Computed values

1. diamond cubic Si (space group Fd-3m), Li–B defect pair (Li_i–B_Si), charge 0, C3v symmetry, local vibrational mode: the 2nd highest of 2, 2-fold degenerate: RPBE at r²SCAN's lattice harmonic vibrational frequency (64-site supercell, single k-point) 572 cm-1
2. α-cristobalite SiO2(101) surface with 4.9 single silanol groups per nm², band of the O-H stretch of weakly hydrogen-bonded OH bonded to Si (one mode per cell) at the reacting site before the step O-H* + Si(nPr)Cl3 → O-Si(nPr)Cl2* + HCl, lateral cell size 1.6 nm²: rev-vdW-DF2 (remark: such values missed their lab check in r2SCAN+rVV10) harm. freq. 3540 cm-1